SOGGA gives the neutral Zr_Co defect (site 1 of 4) in monoclinic Co8 Ni1 Zr3 (No. 8) (36-atom simulation cell, with respect to the elemental phases) (remark: doubtful: it includes the strain energy of another functional's geometry) a defect formation energy of -0.01 eV.